Cd2SiO4 in I-42m, temperature: 300, carriers: electrons, doping: 19 | DFT-r2SCAN | high-frequency dielectric constant used as input to AMSET 3.1 | εs (AMSET input) 7.2 | ħω_po 42 meV | input longitudinal modulus for the AMSET calculation 118 GPa
double perovskite TaScBa₂O₆, temperature: 300, carriers: electrons, doping: 19 | DFT-r2SCAN | high-frequency dielectric constant used as input to AMSET 4.6 | εs (AMSET input) 38.4 | ħω_po 70 meV | input longitudinal modulus for the AMSET calculation 300 GPa